r2SCAN predicts that a neutral O vacancy in CuAl<sub>3</sub>O<sub>6</sub> (P-1) has a change in total cell magnetization due to one vacancy of 2 μB.

r2SCAN predicts that a neutral Ge vacancy in Hf<sub>2</sub>GeN (P6<sub>3</sub>/mmc) has a change in total cell magnetization due to one vacancy of 0.00 μB.

r²SCAN+rVV10 gives a neutral Te vacancy in rocksalt InTe a change in total cell magnetization due to one vacancy of 0.00 μB.

r2SCAN gives a neutral Fe vacancy in CeFeGe<sub>2</sub> (P2<sub>1</sub>/m) a change in total cell magnetization due to one vacancy of -3.31 μB.

r²SCAN+rVV10 gives a neutral Te vacancy in Li2Sr3GeTe2 (P-3m1) a change in total cell magnetization due to one vacancy of 0.00 μB.

r2SCAN predicts that a neutral O vacancy in RuTaO4 (I41md) has a change in total cell magnetization due to one vacancy of 0.00 μB.

r2SCAN predicts that a neutral Ni vacancy in Ni<sub>17</sub>Al<sub>12</sub>Si<sub>20</sub> (I-43m) has a change in total cell magnetization due to one vacancy of 0.00 μB.

r2SCAN predicts that a neutral Si vacancy in Gd<sub>8</sub>Si<sub>4</sub>O<sub>19</sub> (P2<sub>1</sub>) has a change in total cell magnetization due to one vacancy of 0.00 μB.

r2SCAN gives a neutral Ni vacancy in MoNiPt (Pmmn) a change in total cell magnetization due to one vacancy of 0.00 μB.

r2SCAN predicts that a neutral Cu vacancy in Pa2CuAu3 (Fmmm) has a change in total cell magnetization due to one vacancy of 0.06 μB.

r2SCAN gives a neutral W vacancy in wolframite-type MgWO<sub>4</sub> a change in total cell magnetization due to one vacancy of 0.00 μB.

r2SCAN gives a neutral Ni vacancy in VWNiPt<sub>3</sub> (Pmm2) a change in total cell magnetization due to one vacancy of 0.04 μB.